{"formula": "lead selenite", "sg": "P2₁/m", "xc": "optB86b-vdW", "net magnetic moment [μB per atom]": 0.00}